HSE06 on r2SCAN geometries predicts that a Zn atom (bonded to 4 O; 3.71 Å from the defect) at an O vacancy holding one H (charge +1; as H on metal; the missing O was bonded to 3 In and 1 Zn; nearest metals In at 1.8 Å, Zn at 2.0 Å, In at 2.2 Å, Ga at 3.5 Å and Zn at 3.7 Å) in amorphous In-Ga-Zn-O (In:Ga:Zn = 2:1:2) (remark: such values missed their lab check; a learned potential made the glass; includes a lasting rearrangement of the glass) has a ⁶⁷Zn quadrupole coupling C_Q (eQV_zz/h) of 25.0 MHz.